Computed values

## amorphous SiO2 after drying, with 1.4 free OH/nm² and exposed, strained Si centers, N atom (bonded to 2 C and Hf, and to Si of the surface) of intact adsorbed Hf(NEtMe)4, adsorbed at a surface density of 0.69 × 10¹⁴ per cm²
r2SCAN on r2SCAN+rVV10 geometries results
remark: one small patch, and a learned potential made the glass; the surface is metastable, as it has a lower form; at best metastable, as a reacted form is lower
Bader charge of N (ground state): -1.45 e
Bader charge of N (with the core hole, counting its charge): -1.29 e
adsorbate's gain of Bader electrons with the core hole (which overstates the charge transfer): 0.16

## beta-Si3N4 (P63/m), Ti on Si's site next to interstitial H, charge +1, atom: N with 1 H at 1.07 Å, 2 Si at 1.78 to 1.79 Å and 1 Ti at 2.00 Å, 1.1 Å from the defect
r2SCAN results
Bader charge of N (ground state): -1.98 e
change in the Bader charge of N (from the perfect crystal): 0.33 e